Computed values

GLLB-SC run on In2Ag2SeS3 [C2, No. 5], +0.5% (001) biaxial strain finished: computed smallest direct gap = 1.289 eV
DFT-r2SCAN run on Zn2BeTe3 [P3m1, No. 156], P = 0.5 GPa finished: computed smallest direct gap = 2.325 eV
DFT-HSE06 run on Mg2CdHgZn2Te6 [P2], +1.2% biaxial strain in the (001) plane finished: computed smallest direct gap = 1.272 eV, strain-induced change in total energy = 2.147 meV atom⁻¹, average in-plane stress (tensile positive) = 0.970 GPa
r2SCANh run on CdSiPAs [I2_12_12_1, No. 24] finished: computed smallest direct gap = 1.960 eV